First-principles data

trigonal Pt$_{4}$Cu$_{3}$Al$_{3}$ (P3m1, no. 156) by r2SCAN+SOC (remark: doubtful: it includes the strain energy of another functional's geometry) => heat of formation -0.6 eV per atom
Cs2HOCl (P21/m) by r2SCAN => heat of formation -1.7 eV per atom
rhombohedral Sc$_{2}$InSe (R$\bar{3}$m, no. 166) by r2SCAN+SOC (remark: doubtful: it includes the strain energy of another functional's geometry) => heat of formation -1.2 eV per atom
SrCaTi2O6 (I-42m) by TPSS (remark: doubtful: it includes the strain energy of another functional's geometry) => heat of formation -3.2 eV per atom
Ca2CdBi2 (Cmc21) by r2SCAN+D3(BJ)-ATM+SOC (remark: doubtful: it includes the strain energy of another functional's geometry) => heat of formation -0.8 eV per atom
tetragonal TiVCrMn (P4mm, no. 99) by vdW-DF2 (remark: doubtful: it includes the strain energy of another functional's geometry) => heat of formation -0.1 eV per atom
hexagonal Cu$_{2}$Si (P$\bar{6}$2m, no. 189) by r2SCAN => heat of formation 0.0 eV per atom
SrPtGa3 (Cmcm) by r2SCAN+SOC (remark: doubtful: it includes the strain energy of another functional's geometry) => heat of formation -0.8 eV per atom
tetragonal CaNi$_{4}$Sb$_{2}$ (I4/mcm, no. 140) by r2SCAN-L (remark: doubtful: it includes the strain energy of another functional's geometry) => heat of formation -0.4 eV per atom
monoclinic Ti$_{2}$PdPt (C2/m, no. 12) by r2SCAN => heat of formation -0.8 eV per atom
cubic Ta$_{2}$CrFe (Pm$\bar{3}$m, no. 221) by PET-OMat-S (machine-learned potential) => heat of formation -0.1 eV per atom
hexagonal YAuSi (P$\bar{6}$2m, no. 189) by LDA (remark: doubtful: it includes the strain energy of another functional's geometry) => heat of formation -0.9 eV per atom